{"formula": "C15 ZrMo2", "sg": "Fd-3m", "case": "-2.4% biaxial strain in the (001) plane", "xc": "RPBE", "DOS within ~0.2 eV of EF [states/eV per atom]": 0.544}
{"formula": "cubic Na3SbSe4", "case": "+1.5% biaxial strain in the (001) plane, other dimensions held", "xc": "PBEsol", "strain-induced change in total energy [meV/atom]": 1.072, "direction-averaged in-plane stress σip (positive for tension) [GPa]": 0.725}
{"formula": "cristobalite-type BAsO4", "case": "+1.5% biaxial strain in the (001) plane", "xc": "r2SCAN", "calculated min. direct gap [eV]": 5.814}
{"formula": "ScAlN2", "sg": "R-3m", "case": "-2.4% biaxial strain in the (0001) plane", "xc": "PBEsol", "B0 [GPa]": 273}
{"formula": "Li2AuIn", "sg": "F-43m", "xc": "PBEsol", "single-crystal elastic constant C44 [GPa]": 44.17, "isotropic Poisson ratio (VRH)": 0.344}
{"formula": "Heusler LiAg2Sn", "sg": "Fm-3m", "xc": "rev-vdW-DF2", "remark": "without LO-TO splitting", "top zone-centre optical mode [cm^-1]": 268}
{"formula": "CaZn2Sb2", "sg": "P-3m1", "xc": "r2SCAN+SOC", "DOS within ~0.2 eV of EF [states/eV per atom]": 0.019}
{"formula": "wurtzite BP", "sg": "P63mc", "case": "+2% uniaxial strain along [0001]", "xc": "GFN1-xTB (tight binding)", "strain-induced change in total energy [meV/atom]": 5.878, "uniaxial stress (tension positive) [GPa]": 7.712}
{"formula": "α-Sn", "xc": "PET-OMAD-S (machine-learned potential)", "isotropic Poisson ratio (VRH)": 0.308, "vL (polycrystal) [km s⁻¹]": 3.424, "isotropic aggregate VS [km s⁻¹]": 1.805, "θD^el [K]": 184.0, "measured": "Debye temperature 210 K (gray); Sn (I41/amd): Poisson's ratio 0.34 (298 K), longitudinal speed of sound 3220 m/s (from measured elastic properties), transverse speed of sound 1.67 km/s (293 K, isotropic solid)"}
{"formula": "CdZnS2", "sg": "P3m1", "xc": "PBE", "B0 [GPa]": 60}
{"formula": "MoVC2", "sg": "R3m", "xc": "r2SCAN+SOC", "calculated energy band gap [eV]": 0.00}
{"formula": "TiWC", "sg": "P3m1", "xc": "MACE-MPA-0 (machine-learned potential)", "remark": "without LO-TO splitting", "top zone-centre optical mode [cm^-1]": 544}